[r2SCAN meta-GGA] Ta4N5 in I4/m, interstitial O, most stable site, O next to 3 Ta and 4 N: nearest O–Ta separation = 2.02 Å, nearest O–N separation = 2.15 Å, shortest distance from O to any N site of the undistorted host lattice = 1.70 Å
[RPBE//r2SCAN+rVV10] F-covered α-cristobalite SiO2(101), 4.9 F per nm², ligand transfer F* + AlF(CH3)2 → CH3* + AlF2(CH3), which hands CH3 to a top Si atom (originally bonded to 3 O and 1 F), 1.63 nm² slab cell (remark: not checked against measurements): pre-reaction adsorption energy, negative for a bound state = 0.04 eV, energy of reaction between the separated reactants and the separated products = -0.56 eV, ΔE_rxn (separated reactants → adsorbed products, before desorption) = -0.57 eV, desorption energy of the volatile product = 0.00 eV